Calculated properties

At the PBE0@PBE level, C1 O4 Si1(110) surface (C2221, #20) (13.3 Å film) shows an ionization potential of 10.4 eV.

At the optB86b-vdW level, a two-dimensional (2D) nanosheet of Bi1 In1 Sn1 Te4 (R3m, #160) (2 layers) (remark: doubtful) shows an ionization potential of 4.8 eV.

At the r²SCAN+D3(BJ) level, a two-dimensional (2D) nanosheet of B4 N3 P1 (R-3m, #166) (5 layers) (remark: doubtful) shows an ionization potential of 6.0 eV.

According to DFT (PBEsol), ordered Sn0.5Ge0.5O2(100) surface (Cmmm, #65) (6.5 Å film) has an ionization potential of 8.2 eV.

At the DFT (PBE) level, the (110) surface of anatase-type ZrO2 (I41/amd) (7.1 Å film) shows an ionization potential of 5.9 eV.

According to DFT (r2SCAN), the (010) surface of ScGaAlN3 (Imm2) (8.7 Å film) has an ionization potential of 4.6 eV.

At the DFT (r2SCAN) level, O1 P1 Ta1(010) surface (P21/c, #14) (5.7 Å film) shows an ionization potential of 5.0 eV.

According to DFT (PBE), rock-salt BaSe(110) surface (Fm-3m, #225) (6.9 Å film) has an ionization potential of 3.5 eV. In experiments on BaSe (cubic, Fm-3m), the ionisation energy is 4.7 eV (298 K, photoelectric threshold).

At the rVV10 level, a two-dimensional (2D) nanosheet of CdCl2-type CoCl2 (1 layer) shows an ionization potential of 6.6 eV.

According to DFT (PBEsol), β-NaS(11-20) surface (6.7 Å film) has an ionization potential of 4.1 eV.

According to DFT (PBE), γ-AlH3(010) surface (7.3 Å film) (remark: doubtful: the cells may differ in a second way, such as a distortion that only some of them made, so their differences needn't come from the stated change) has an ionization potential of 7.1 eV.

At the DFT (PBE) level, the (110) surface of zinc-blende HfC (F-43m) (10.7 Å film) shows an ionization potential of 3.2 eV.

According to DFT (PBEsol), the (11-20) surface of MgInAlO4 (R3m) (8.2 Å film) has an ionization potential of 5.8 eV.

According to DFT (r2SCAN), Si(111) surface (6.3 Å film, hydrogen-capped) has an ionization potential of 5.1 eV.

According to DFT (PBEsol), ordered Hf0.5Ti0.5O2(100) surface (Pmn21, #31) (3.9 Å film) has an ionization potential of 7.6 eV.

According to PW91, As2 In3 P1(11-20) surface (P3m1, #156) (8.5 Å film) has an ionization potential of 5.0 eV.